According to DFT-r2SCAN, CaO$_{11}$V$_4$ in C2/m has a bulk elastic modulus of 67 GPa.